First-principles data

## solid CB4F6O (SMILES [O+]#C[B-](B(F)F)(B(F)F)B(F)F), molecular crystal, space group P21/c, Z = 8 in the primitive cell
PBE0-D4//rev-vdW-DF2 results
remark: the same calculation in rev-vdW-DF2 missed its lab check on differences between like compounds
static sublimation energy without vibrational contributions: 68.5 kJ mol⁻¹
Δ_subH at 298 K: 63.9 kJ mol⁻¹
DFT-D4 dispersion term in the electronic sublimation energy: 50.8 kJ mol⁻¹

## the reaction Al(CH3)3Cl* → Al(CH3)3* + Cl* on Rh(100)
harmonic transition-state theory on RPBE//rev-vdW-DF2 results
remark: further bonds break past the saddle
log10 of the forward rate constant in s⁻¹ at 200 °C: 8.8
log10 of the forward rate constant in s⁻¹ at 300 °C: 9.5
log10 of the forward rate constant in s⁻¹ at 400 °C: 10.0
log10 of the reverse rate coefficient in s⁻¹ per surface site at 300 °C, for unit coverages of the reacting species: 5.7